[r2SCAN] BaTiSe3 (space group Cmc21): density = 5.31 g/cm³, energy above competing phases = 3 meV/atom, cohesive energy = 4.62 eV/atom, states at Fermi level = 0.04 per eV per atom